Computed values

* Sc2AlN3 (I4/mmm), (001) surface, 6.5 Å film: RPBE electron affinity 1.82 eV
* (11-20) GeSSn2Te2 surface (P3m1, trigonal), film 4.2 angstroms in thickness: GGA-PBEsol electron affinity 3.81 eV
* indium nitride, (110)-oriented slab, thickness ≈ 11 Å, Ga substituted for the outermost In: GGA-PBEsol electron affinity 5.16 eV
* (10-10) B4 magnesium oxide surface, film 14.3 angstroms in thickness: r²SCAN+rVV10 electron affinity 2.25 eV [experimental value: MgO (rocksalt, Fm-3m): electron affinity = 0.85 eV (300 K)]
* (11-20) ordered In0.5Al0.5As0.5Sb0.5 surface (R3m, rhombohedral), film 6.6 angstroms in thickness: GGA-PBEsol electron affinity 4.66 eV
* Bi2Te2Se (R-3m), sheet, 3 layers: PBE+D3(BJ) electron affinity 4.62 eV
* marcasite-type OsP2 (Pnnm), (010) surface, 14.7 Å film: GGA-PBEsol electron affinity 4.97 eV
* sodium hexachloroniobate (P21/c, monoclinic), 2D sheet, layer count 2: HSE06@PBE electron affinity 4.68 eV
* (11-20) hexagonal gallium nitride surface, film 4.8 angstroms in thickness: GGA-PBEsol electron affinity 4.35 eV [experimental value: GaN (P63mc): electron affinity = 4.06 eV (approximate)]
* (100) IrSSb surface (Pmn21, orthorhombic), film 3.8 angstroms in thickness: revPBE electron affinity 4.32 eV
* ordered SiAs0.5P0.5 (Cm, monoclinic), 2D sheet, 1L: vdW-DF-cx (remark: doubtful) electron affinity 4.04 eV
* (100) ordered MgSn0.5Si0.5N2 surface (I-4, tetragonal), film 4.7 angstroms in thickness: DFT-LDA electron affinity 3.99 eV
* (100) ordered Ga0.4Al0.6As surface (Imm2, orthorhombic), film 8.1 angstroms in thickness: TPSS (remark: doubtful: the k-points may have missed a band edge, or a crossing of bands) electron affinity 4.02 eV
* (11-20) Al2CaSi2 surface (P-3m1, trigonal), film 8.3 angstroms in thickness: GGA-PBE electron affinity 3.48 eV
* InAlAsP (P3m1), (11-20) surface, 4.1 Å film: HSE06@PBE electron affinity 3.35 eV
* (100) GeSi3Sn2 surface (I-4m2, tetragonal), 8.3 Å thick hydrogen-passivated film: HSEsol electron affinity 3.42 eV